- Ir(111), with a quarter layer of O in fcc hollows (2×2), C atom (bonded to 3 H and Si; C-Si 1.86 Å; one of 3 alike) of intact adsorbed SiMe4, coverage 0.98 per nm²: RPBE ΔSCF on r2SCAN+rVV10 geometries (remark: not checked against measurements; the hole is probably overscreened in this small cell) core-level C 1s binding-energy shift (relative to C bonded to 3 H and Si in gaseous SiMe4, after adding the adsorbate-free surface's work function) -0.56 eV
- a-SiO2 (4.1 OH/nm²), C atom (in C6H14NSi; bonded to 2 H and 2 C; one of 2 alike) of the adsorbed product of the step O-H* + SiMe3(NC4H8) → O-SiMe2(NC4H8)* + CH4, coverage 0.69 per nm²: HSE06 ΔSCF on r2SCAN+rVV10 geometries (remark: not checked against measurements; one small patch, and a learned potential made the glass; the surface is metastable, as it has a lower form; the product may have lower forms) core-level C 1s binding-energy shift (relative to C bonded to 2 H and 2 C in gaseous SiMe3(NC4H8)) -0.10 eV